NaClF₆ (R3̄, No. 148) by HSE06 -> lowest optical phonon at the zone centre (negative if imaginary) -93.04 cm⁻¹
HgSn2ZnTe4 (C2/m) by r2SCAN -> calculated band gap 0.0 eV
W4Mo (P-1) by PBEsol+DMFT -> calculated band gap 0.0 eV
Ag₂Y₃La (P4/mmm, No. 123) by AM05 -> energy of formation -0.2 eV per atom
ordered SnSe₁.₅S₀.₅ (Fmm2, No. 42), lattice parameters set to Pb₂Se₃S values by PBEsol -> lowest optical phonon at the zone centre (negative if imaginary) -79.90 cm⁻¹
LiHfPdGa (F-43m) by TPSS -> hole mass (harmonic mean over directions) 0.560 m_e
1T-VSe2 (P-3m1), +2% uniaxial strain along [0001], other dimensions held by LDA -> net moment 0.0 μB per atom
Ba3SiSe2S2O (Cm) by DD-r2SCANH -> calculated band gap 4.4 eV
Sc2MnNbO7 (Cm) by PBEsol -> elastic Debye temperature 469.5 K
Zn₂MgSrGe₂ (P3̄m1, No. 164) by PBEsol -> energy of formation -0.4 eV per atom
V₃Ta₂ (Fmmm, No. 69) by r2SCAN -> volume 15 Å³ per atom
B1 MgSe by PBEsol -> volume 20 Å³ per atom